Calculated properties

Within r2SCAN on HSE06 geometries, the point defect H<sub>i</sub> in h-boron nitride (at the measured lattice, charge 0, spin 1/2, about C3v symmetry, nucleus: B with 3 N at 1.44 to 1.45 Å, 2.43 Å from the atom with the most spin, mean of 3 alike) (remark: this charge is never the stable one; in a test radical the isotropic part was over 25% off the all-electron value) is found to have a ¹¹B isotropic HFCC of -1.31 MHz and an axial part b of the boron-11 hyperfine tensor (where A∥ = a + 2b) of 1.12 MHz.